Simulation summary

1. ScCoSn(1 1 0) surface [Fmmm, No. 69], film 9.1 angstroms in thickness: PBEsol surface energy σ 1.2 J/m^2
2. CoAuTl2Al2(11-20) surface [R-3m, No. 166], film 8.4 angstroms in thickness: r²SCAN (remark: doubtful: it includes the strain energy of another functional's geometry) surface energy σ 1.0 J/m^2
3. In3P2Sb(1 0 0) surface [I-4m2, No. 119], film 4.3 angstroms in thickness: PBEsol surface energy σ 0.5 J/m^2
4. antifluorite magnesium plumbide(1 1 1) surface, film 12.0 angstroms in thickness: PW91 (remark: doubtful: it includes the strain energy of another functional's geometry) surface energy σ 0.4 J/m^2
5. ZrO2 [P42/nmc], (100) surface, 9.0 Å film: PBEsol surface energy σ 1.5 J/m^2; vs lab value: ZrO2 (tetragonal, P42/nmc): mean surface energy 0.9 J/m² (powder, nanostructure, surface enthalpy, nanocrystalline, area from XRD crystallite size, oxide melt solution calorimetry)
6. zinc-blende tantalum carbide(1 1 0) surface, film 5.1 angstroms in thickness: PBEsol surface energy σ 2.4 J/m^2; vs lab value: TaC (phase not stated): mean surface energy 1.29 J/m² (1373 K)
7. beta-TaNO [P21/c], (001) surface, 10.1 Å film: LDA surface energy σ 2.2 J/m^2
8. Ge3SSeTe(0 1 0) surface [Cm, No. 8], film 8.0 angstroms in thickness: PW91 surface energy σ 0.2 J/m^2
9. ScHf4N5(0 0 1) surface [I4/m, No. 87], film 6.8 angstroms in thickness: PBE surface energy σ 1.4 J/m^2
10. BeTiB(11-20) surface [P-6m2, No. 187], film 4.9 angstroms in thickness: PBEsol (remark: doubtful: it includes the strain energy of another functional's geometry) surface energy σ 3.6 J/m^2
11. CoAgIr(1 0 0) surface [Imm2, No. 44], film 5.4 angstroms in thickness: PET-OMat-S (machine-learned potential) surface energy σ 1.8 J/m^2
12. SnGeSeTe(11-20) surface [R3m, No. 160], film 6.3 angstroms in thickness: LDA surface energy σ 0.6 J/m^2
13. Mg2STe(0 1 0) surface [Cm, No. 8], film 8.7 angstroms in thickness: PBE surface energy σ 0.3 J/m^2
14. TiTaW2 [Cmm2], (010) surface, 4.6 Å film: PBE surface energy σ 2.6 J/m^2
15. Zr2CSn MAX phase(11-20) surface, film 6.7 angstroms in thickness: PBE (remark: doubtful: it includes the strain energy of another functional's geometry) surface energy σ 1.9 J/m^2
16. Au6Ag(0 0 1) surface [C2/m, No. 12], film 19.1 angstroms in thickness: PBE+D3 (remark: doubtful: it includes the strain energy of another functional's geometry) surface energy σ 1.7 J/m^2